Calculated properties

Task: estimate the DFT (LDA) result for the titanium chromium arsenide TiCrAs (P-62m).
Answer: density 7.30 g/cm³ and states at Fermi level 0.55 per eV per atom

Task: estimate the DFT (r2SCAN) result for the silver zirconium fluoride Ag6ZrF14 (C2/m).
Answer: net moment 0.00 μB per atom